Computed values

Y4IrGa3 (#25) / DFT-r2SCAN / elastic constant (C44) 40.9 GPa / elastic constant (C55) 28.8 GPa / elastic constant (C66) 61.7 GPa
AgCu3Cr4O12 (#204) / r2SCAN+U / elastic constant (C11) 379 GPa / elastic constant (C12) 149 GPa / elastic constant (C44) 96.3 GPa
Y6NiI10 (#2) / r2SCAN+rVV10 / elastic constant (C44) 13.6 GPa / elastic constant (C55) 13.8 GPa / elastic constant (C66) 14.0 GPa / elastic constant (C14) 0.3 GPa / elastic constant (C15) -0.3 GPa / elastic constant (C16) -0.8 GPa
HfNb2Ge (#63) / DFT-r2SCAN / elastic constant (C44) 66.5 GPa / elastic constant (C55) 108 GPa / elastic constant (C66) 65.8 GPa
Hf6O (#148) / DFT-r2SCAN / elastic constant (C15) -4.0 GPa
Ca2MgAsP (#36) / DFT-r2SCAN / elastic constant (C11) 117 GPa / elastic constant (C12) 31.4 GPa / elastic constant (C13) 31.0 GPa / elastic constant (C22) 89.4 GPa / elastic constant (C23) 31.3 GPa / elastic constant (C33) 72.0 GPa
LiIrB (#70) / DFT-r2SCAN / elastic constant (C11) 236 GPa / elastic constant (C12) 151 GPa / elastic constant (C13) 140 GPa / elastic constant (C22) 261 GPa / elastic constant (C23) 93.4 GPa / elastic constant (C33) 297 GPa
LaCoGa (#12) / DFT-r2SCAN / elastic constant (C11) 104 GPa / elastic constant (C12) 53.9 GPa / elastic constant (C13) 30.1 GPa / elastic constant (C22) 138 GPa / elastic constant (C23) 40.0 GPa / elastic constant (C33) 111 GPa
Zr4AlN2 (#63) / DFT-r2SCAN / elastic constant (C11) 274 GPa / elastic constant (C12) 118 GPa / elastic constant (C13) 107 GPa / elastic constant (C22) 267 GPa / elastic constant (C23) 121 GPa / elastic constant (C33) 281 GPa
NiCu4Ga (#12) / DFT-r2SCAN / elastic constant (C11) 240 GPa / elastic constant (C12) 141 GPa / elastic constant (C13) 110 GPa / elastic constant (C22) 208 GPa / elastic constant (C23) 145 GPa / elastic constant (C33) 250 GPa
scheelite-type lanthanum arsenate / DFT-r2SCAN / elastic constant (C11) 214 GPa / elastic constant (C12) 118 GPa / elastic constant (C13) 98.0 GPa / elastic constant (C33) 188 GPa / elastic constant (C44) 55.4 GPa / elastic constant (C66) 64.0 GPa
CrSbS (#198) / DFT-r2SCAN / elastic constant (C11) 171 GPa / elastic constant (C12) 36.7 GPa / elastic constant (C44) 47.5 GPa
Sc8CN3S4 (R-3m) / DFT-r2SCAN / elastic constant (C11) 280 GPa / elastic constant (C12) 77.1 GPa / elastic constant (C13) 77.5 GPa / elastic constant (C33) 268 GPa / elastic constant (C44) 112 GPa / elastic constant (C14) -11.4 GPa
β-silicon tetrabromide / r2SCAN+rVV10 / elastic constant (C11) 14.8 GPa / elastic constant (C12) 5.3 GPa / elastic constant (C13) 3.6 GPa / elastic constant (C22) 15.0 GPa / elastic constant (C23) 5.1 GPa / elastic constant (C33) 14.6 GPa
Ca2MgPd3Si4 (P-4m2) / DFT-r2SCAN / elastic constant (C11) 142 GPa / elastic constant (C12) 61.0 GPa / elastic constant (C13) 84.4 GPa / elastic constant (C33) 152 GPa / elastic constant (C44) 37.3 GPa / elastic constant (C66) 29.6 GPa
Cs6Fe2O5 (#12) / r2SCAN+U+rVV10 / elastic constant (C44) 9.0 GPa / elastic constant (C55) 16.3 GPa / elastic constant (C66) 13.5 GPa / elastic constant (C15) 11.9 GPa / elastic constant (C25) 0.7 GPa / elastic constant (C35) 3.8 GPa